DFT results

Compound; Symmetry; Case; Functional; Remark; Result
K4Pd2H6BrCl; Imm2; -; PBEsol; doubtful; mean electron effective mass 0.66 electron masses
Cs2TaClBr5; I4mm; iodine replacing chlorine, 1 in every 4 substituted; v2-sregTM; -; density of states within about 0.4 eV of the Fermi level 0.798 states/eV per atom